CsNdTe2 (10-11) surface in R-3m | r²SCAN+rVV10 | specific surface energy 0.47 J m⁻²
Ta3Au (11-20) surface in R-3m | r²SCAN | specific surface energy 2.36 J m⁻²